At the LAK level, CrPtPdNi in P2/m (under biaxial strain of +1.6% in the (010) plane) shows a density of states within about 0.4 eV of the Fermi energy of 0.756 states/eV per atom, a spin polarisation in the vicinity of the Fermi level of -13.40 % and a maximum site-projected spin moment of 3.539 Bohr magnetons.
At the r2SCAN meta-GGA level, CoPtIr₂Ge₂Si₆ in Pm (under biaxial strain of -1% in the (001) plane) shows a density of states within about 0.4 eV of the Fermi energy of 0.266 states/eV per atom, a strain-induced change in total energy of 1.511 meV/atom and an average of the two in-plane principal stresses (tension taken as positive) of -1.280 GPa.
At the rev-vdW-DF2 level, Ta₂VSnSe₈ in P3m1 ([112̄0] axis strained uniaxially by -2%) shows a density of states within about 0.4 eV of the Fermi energy of 0.522 states/eV per atom, a spin polarisation in the vicinity of the Fermi level of 25.12 %, a maximum site-projected spin moment of 1.208 Bohr magnetons, a strain-induced change in total energy of 3.306 meV/atom and a longitudinal stress in uniaxial tension (+) or compression (−) of -2.208 GPa.
According to vdW-DF3-opt2, Au₉Zn₂ in C2/m has a density of states within about 0.4 eV of the Fermi energy of 0.282 states/eV per atom.
At the r2SCAN meta-GGA level, URe₂ in Cmcm (under biaxial strain of +1% in the (001) plane) shows a density of states within about 0.4 eV of the Fermi energy of 1.502 states/eV per atom, a strain-induced change in total energy of 3.546 meV/atom and an average of the two in-plane principal stresses (tension taken as positive) of 2.863 GPa.
At the r2SCAN meta-GGA level, ordered Hf₃Te₀.₇₅S₀.₂₅ in P1 (under biaxial strain of +2.4% in the (001) plane) shows a density of states within about 0.4 eV of the Fermi energy of 0.615 states/eV per atom and an average of the two in-plane principal stresses (tension taken as positive) of 5.034 GPa.
According to DFT (PBEsol), α-CV₂ (external pressure of 5 GPa) has a density of states within about 0.4 eV of the Fermi energy of 0.646 states/eV per atom.
At the r2SCAN+D3(BJ)-ATM+SOC level, Ba₃Sr₃Ir₃Al₂Ga in Cm ([010] axis strained by +1.6%, remaining dimensions unchanged) shows a density of states within about 0.4 eV of the Fermi energy of 0.771 states/eV per atom.
According to DFT-LDA, Pd3Se4 in Fd-3m has a density of states within about 0.4 eV of the Fermi energy of 0.530 states/eV per atom.
At the r2SCAN meta-GGA level, NbMnPt₄Al₂ in P4/mmm (remark: not the ground state) shows a density of states within about 0.4 eV of the Fermi energy of 0.607 states/eV per atom and a maximum site-projected spin moment of 3.951 Bohr magnetons.
According to SOGGA, La₂FePdGe₄ in Amm2 (ferromagnetic order) has a density of states within about 0.4 eV of the Fermi energy of 0.738 states/eV per atom, a spin polarisation in the vicinity of the Fermi level of -32.33 % and a maximum site-projected spin moment of 1.547 Bohr magnetons.
According to HSE06 hybrid DFT, Ti₆O in P3̄1c has a density of states within about 0.4 eV of the Fermi energy of 0.443 states/eV per atom.
According to MS0, Co5NiTe8 in F-43m has a density of states within about 0.4 eV of the Fermi energy of 0.584 states/eV per atom.
At the HSE06 hybrid DFT level, La₃Ni₂S₆ in I4/mmm (under biaxial strain of -2.4% in the (001) plane) (remark: doubtful: this method may have relaxed the cell to another structure than the given one) shows a density of states within about 0.4 eV of the Fermi energy of 0.166 states/eV per atom.
At the r2SCAN meta-GGA level, GaNi₃ in R3̄m shows a density of states within about 0.4 eV of the Fermi energy of 0.733 states/eV per atom, a spin polarisation in the vicinity of the Fermi level of -43.01 % and a maximum site-projected spin moment of 0.309 Bohr magnetons.
At the r2SCAN meta-GGA level, SrScS₂ in Imma (ordered, space group P1̄) shows a density of states within about 0.4 eV of the Fermi energy of 0.432 states/eV per atom and a configurational energy (R3̄m ordering taken as zero) of 74.91 meV/atom.
According to SG4, ScICl in P1 (under biaxial strain of -0.75% in the (001) plane) (remark: doubtful: the average over energy may be far from the value at the Fermi level itself, and can even change the other way) has a density of states within about 0.4 eV of the Fermi energy of 0.669 states/eV per atom.
According to r2SCAN meta-GGA, Ca₄Ir₂RhPtN₄ in Fmmm has a density of states within about 0.4 eV of the Fermi energy of 0.323 states/eV per atom.
At the r2SCAN meta-GGA level, Pb₂CdSnTe₄ in P4/mmm (P4mm chemical order, 57% hetero-pairs) (remark: doubtful) shows a density of states within about 0.4 eV of the Fermi energy of 0.131 states/eV per atom.
According to DFT (PBEsol), Sc₂CrPt₉ in P4/mmm has a density of states within about 0.4 eV of the Fermi energy of 0.796 states/eV per atom, a spin polarisation in the vicinity of the Fermi level of 34.60 % and a maximum site-projected spin moment of 2.565 Bohr magnetons.
At the DFT (PBEsol) level, ordered NiAl₀.₅In₀.₅ in Pmma (sheared by +3.6% between the [010] and [100] axes) shows a density of states within about 0.4 eV of the Fermi energy of 0.470 states/eV per atom, a strain-induced change in total energy of 3.131 meV/atom and a shear stress τ of 1.858 GPa.
At the OFR2 level, CeAgCd₂ in Fm3̄m shows a density of states within about 0.4 eV of the Fermi energy of 0.976 states/eV per atom, a spin polarisation in the vicinity of the Fermi level of 45.79 % and a maximum site-projected spin moment of 0.880 Bohr magnetons.
At the mBEEF level, CuAg₃V₄O₁₂ in Immm (under biaxial strain of +3% in the (001) plane) (remark: doubtful: the average over energy may be far from the value at the Fermi level itself, and can even change the other way) shows a density of states within about 0.4 eV of the Fermi energy of 0.373 states/eV per atom.
At the DFT-LDA level, ScV₂B₆ in P6/mmm shows a density of states within about 0.4 eV of the Fermi energy of 0.312 states/eV per atom.
According to DFT (PBEsol), ordered Cd₂SnS₁.₅Te₁.₅ in P3m1 (keeping the Pb₄Sn₂S₃Te₃ lattice) has a density of states within about 0.4 eV of the Fermi energy of 0.119 states/eV per atom.
According to r2SCAN meta-GGA, V₂TiReS₈ in Pm has a density of states within about 0.4 eV of the Fermi energy of 0.449 states/eV per atom.
According to DFT-LDA, Co5Al6 in Immm (+1.6% uniaxial strain along [100]) has a density of states within about 0.4 eV of the Fermi energy of 0.467 states/eV per atom.
According to DFT-LDA, MnFePtCo in Imm2 has a density of states within about 0.4 eV of the Fermi energy of 1.404 states/eV per atom and a maximum site-projected spin moment of 2.337 Bohr magnetons.
At the BEEF-vdW level, Lu₂Co₃NiSi₄ in Ibam (Ibam chemical order, 50% hetero-pairs) shows a density of states within about 0.4 eV of the Fermi energy of 0.648 states/eV per atom.
At the PBEsol+D3 level, Au₂ClF₃ in C2 (C2 chemical order, 50% hetero-pairs) shows a density of states within about 0.4 eV of the Fermi energy of 0.429 states/eV per atom.
According to HSE06 hybrid DFT, Sc₂Al₃SiGe in P1 has a density of states within about 0.4 eV of the Fermi energy of 0.248 states/eV per atom.
At the DFT-LDA level, PbSn₂HgSe₄ in P2/m shows a density of states within about 0.4 eV of the Fermi energy of 0.304 states/eV per atom.